DFT results

formula & space group & system & functional & remark & DOS near E_F (about ±0.4 eV) [states/eV per atom] \\
\hline
AgCuAu2Sn2 & C2/m & substitutional Pd impurity at the Ag site (Pd_Ag), site fraction 1/6 & HSE06 & - & 0.274 \\
IrCu2In3 & C2/m & - & vdW-DF & - & 0.326 \\
Ca4Cu & Pm-3m & - & r2SCAN-L & doubtful & 1.031 \\
Hf2Si & I4/mcm & substitutional Pd impurity at the Si site (Pd_Si), site fraction 1/8 & LDA & - & 0.659 \\
TaV2Ir3Rh3Co3 & P-1 & - & optB86b-vdW & - & 0.775 \\
Ti2N2S & P63/mmc & - & r2SCAN & - & 0.041 \\
Ag3Br2Cl2 & P-1 & - & r2SCAN & - & 0.389 \\
CaCu11Si & P-1 & neutral vacant Cu site (Vac_Cu) (next to 10 Cu), cell size N_atoms = 26 & vdW-DF2 & - & 0.316 \\